Simulation summary

Task: estimate the HSE06 result for double antiperovskite Li6OSI2.
Answer: density 3.369 g/cm³, mean distance to the nearest neighbour 2.242 Å, lattice constant a 8.782 Å and mean distance from the Li site to its first shell of neighbours 1.967 Å

Task: estimate the r2SCAN result for ScIrSi (space group P-62m).
Answer: density 9.378 g/cm³, mean distance to the nearest neighbour 2.577 Å, lattice constant a 6.538 Å, lattice constant c 3.806 Å and mean distance from the Ir site to its 4 nearest neighbours 2.503 Å

Q: What does r2SCAN give for BaPt2B2C (space group I4/mmm)?
A: The density is 10.91 g/cm³, the mean distance to the nearest neighbour is 1.987 Å, the lattice constant a is 4.032 Å, the lattice constant c is 10.51 Å and the mean distance from the Ba site to its 4 nearest neighbours is 2.851 Å.

Q: What does r2SCAN give for Sc2HfPd (space group P4/mmm)?
A: The density is 7.625 g/cm³, the mean distance to the nearest neighbour is 2.922 Å, the lattice constant a is 3.285 Å, the lattice constant c is 7.562 Å and the mean distance from the Pd site to its 12 nearest neighbours is 2.990 Å.

Q: What does r2SCAN give for InGa4P2Sb3 (space group R3m)?
A: The density is 5.155 g/cm³, the mean distance to the nearest neighbour is 2.498 Å, the lattice constant a is 4.213 Å, the lattice constant c is 51.61 Å and the mean distance from the Sb site to its 4 nearest neighbours is 2.635 Å.

Q: What does r2SCAN give for LiNaMoS4 (space group I-4)?
A: The density is 2.112 g/cm³, the mean distance to the nearest neighbour is 2.313 Å, the lattice constant a is 6.239 Å, the lattice constant c is 10.26 Å and the mean distance from the S site to its 2 nearest neighbours is 2.322 Å.

Task: estimate the r2SCAN result for B3AlPSb3 (space group R3m).
Answer: density 5.022 g/cm³, mean distance to the nearest neighbour 2.270 Å, lattice constant a 3.722 Å, lattice constant c 37.69 Å and mean distance from the B site to its 4 nearest neighbours 2.262 Å

Task: estimate the r²SCAN+D3(BJ) result for HfV2S4Se2 (space group P-3m1).
Answer: density 5.184 g/cm³, mean distance to the nearest neighbour 2.450 Å, lattice constant a 3.452 Å, lattice constant c 17.58 Å and mean distance from the V site to its 6 nearest neighbours 2.452 Å